formula & functional & remark & result \\
\hline
P63/m Nb3Te4(10-10) on P2/c Lu2WO6(001) & r2SCAN+rVV10 with HSE06 band edges & this method failed a lab check: a barrier's change between two metals on one substrate & electron barrier 0.42 eV; hole barrier 4.32 eV \\
In/CdZnTe2(110) interface & r2SCAN with HSE06 band edges & this method failed a lab check: a barrier's change between two contacts on one III–V crystal; this method failed a lab check: a barrier's change between two nitrides or other such compounds on Si or Ge & electron barrier 0.49 eV; hole barrier 0.99 eV \\
LaIr2/Si(111) interface & r2SCAN with HSE06 band edges & this method failed its lab check & electron barrier 0.64 eV; hole barrier 0.48 eV \\
Fm-3m TiC(100) on Fm-3m K2PdCl6(100) & r2SCAN+rVV10 with HSE06 band edges & this method failed a lab check: a barrier's change between two metals on one substrate & electron barrier 0.29 eV; hole barrier 1.85 eV \\
amorphous Si0.6Ta0.4O1.6N0.4 on monolayer MoTe2 & r2SCAN with hybrid band edges & a learned potential made the glass; this method failed its lab check & electron barrier 0.957 eV; hole barrier 3.138 eV \\
Nb6C5/GaN(0001) interface & r2SCAN with HSE06 band edges & this method failed its lab check & electron barrier 1.24 eV; hole barrier 1.91 eV \\
Ga(010) bonded to La2O3(0001) (A-type sesquioxide type) & r2SCAN+rVV10 with HSE06 band edges & - & electron barrier 1.87 eV \\
Pm-3m Ba3SnO(100) on Cmm2 V2MoO8(010) & r2SCAN+rVV10 with HSE06 band edges & this method failed a lab check: a barrier's change between two metals on one substrate & electron barrier -0.14 eV; hole barrier 2.08 eV \\
NiAl/AlGaAs2(110) interface & r2SCAN with HSE06 band edges & this method failed a lab check: a barrier's change between two contacts on one III–V crystal; this method failed a lab check: a barrier's change between two nitrides or other such compounds on Si or Ge & electron barrier 0.70 eV; hole barrier 1.04 eV \\
Pnma TiSi(110) on C2/m Ga4GeO8(001) & r2SCAN+rVV10 with HSE06 band edges & this method failed a lab check: a barrier's change between two metals on one substrate & electron barrier 0.71 eV; hole barrier 3.54 eV \\
C2/m NbAs2(001) on R3m BaTiO3(11-20) & r2SCAN+rVV10 with HSE06 band edges & this method failed a lab check: a barrier's change between two metals on one substrate & electron barrier 0.21 eV; hole barrier 3.45 eV \\
Fm-3m Rh(111) on R3m MoS2(0001) & r2SCAN+rVV10 with HSE06 band edges & this method failed a lab check: a barrier's change between two metals on one substrate & electron barrier 0.64 eV; hole barrier 0.77 eV \\
P63/mmc Ti2AlN(0001) on P3121 BaZnO2(0001) & r2SCAN+rVV10 with HSE06 band edges & this method failed a lab check: a barrier's change between two metals on one substrate & electron barrier 0.51 eV; hole barrier 3.47 eV \\
V2B3/Si(111) interface & r2SCAN with HSE06 band edges & this method failed its lab check & electron barrier 0.62 eV; hole barrier 0.50 eV \\
RhO2/GaN(0001) interface & r2SCAN with HSE06 band edges & this method failed its lab check & electron barrier 0.78 eV; hole barrier 2.37 eV \\
RhPb/AlN(000-1) interface & r2SCAN with HSE06 band edges & this method failed its lab check & electron barrier 3.68 eV; hole barrier 1.93 eV \\